Crystal	Symmetry	Theory	Remark	Calculated E_gap [eV]
O3PbPo	Cc, #9	hybrid DFT (HSE06)	-	3.51
PaNb3O6	R-3	DFT (r2SCAN)	-	0.33
Ca4F15H4O8Tm9	P21/m, #11	hybrid DFT (HSE06)	4f levels left out	4.97
B3Ge	Imma, #74	hybrid DFT (HSE06)	-	2.33
Cu2SSe2Si	Cmc21, #36	DFT (r2SCAN)	-	1.11
Gd2Hf2O7	Fd-3m	hybrid DFT (HSE06)	-	5.00
HfMgN2	I41/amd, #141	hybrid DFT (HSE06)	-	1.79
Ag2Cd2Ga2Te3Se3	C2	DFT (r2SCAN)	-	0.70
PbInSeI	Pmn21	hybrid DFT (HSE06)	-	1.48
NaSb5Te8	P2/m, #10	hybrid DFT (HSE06)	-	0.54
AlBO3	P6322	hybrid DFT (HSE06)	-	5.48
Al2CaO4	P21/m, #11	hybrid DFT (HSE06)	-	6.44